Within HISS + transition-state theory with r²SCAN prefactors, an O vacancy in amorphous InGaZnO4 (168-atom sample no. 4) (remark: a learned potential made the glass; not checked against measurements; the highest saddle's energy is only estimated) is found to have a base-10 logarithm of the defect diffusivity in cm²/s at 100 °C, Fermi energy at the conduction band edge, with trapping at charge 0 of -23.3, a base-10 logarithm of the defect diffusivity in cm²/s at 200 °C, Fermi energy at the conduction band edge, with trapping at charge 0 of -18.7, a base-10 logarithm of the defect diffusivity in cm²/s at 300 °C, Fermi energy at the conduction band edge, with trapping at charge 0 of -15.7 and a base-10 logarithm of the defect diffusivity in cm²/s at 400 °C, Fermi energy at the conduction band edge, with trapping at charge 0 of -13.6.